Y2GeSiO7 (C2/m) (C2/m order with 100% unlike pairs) was studied in GGA-PBEsol, where its m_e* equals 0.48 m₀.
Within PET-OMat-S (machine-learned potential), scandium orthoaluminate (ScAlO₃) (C2/m) ((001) plane strained biaxially by +1.5%) is found to have an E_strain of 4.719 meV per atom and an average in-plane normal stress (+ tensile, − compressive) of 4.581 GPa.
SrBaAsI (R3m) was studied in GGA-PBE (remark: doubtful), where its orientationally averaged effective hole mass (harmonic average) equals 0.711 m₀.
Within GGA-PBE, NbW2Mo (Pm) is found to have a DOS near E_F (about ±0.2 eV) of 0.427 states/eV per atom, an average v_F of 7.438 10⁵ m/s, an isotropic shear modulus μ (Hill approximation) of 115.0 GPa, a modulus of elasticity (Hill average) of 300.6 GPa, a Voigt-Reuss-Hill Poisson ratio ν_VRH of 0.306 and a longitudinal wave velocity of the polycrystalline aggregate of 5.420 km/s.
Within GGA-PBEsol, CSiO₄ (P6₃) is found to have an orientationally averaged effective hole mass (harmonic average) of 1.553 m₀.
Within r²SCAN, BiHg₃ (Fm3̄m) (remark: doubtful) is found to have a DOS near E_F (about ±0.2 eV) of 0.416 states/eV per atom.
Within GGA-PBE, AuNaTe (P6₃/mmc) (+1% [0001] uniaxial strain, lateral dimensions fixed) (remark: without LO-TO splitting) is found to have a highest-frequency Γ mode without LO–TO splitting of 122 cm⁻¹.
Within RPBE, ZnMg₅O₆ (P2/m) (remark: doubtful: it includes the strain energy of another functional's geometry) is found to have an enthalpy of formation of -2.40 eV atom⁻¹.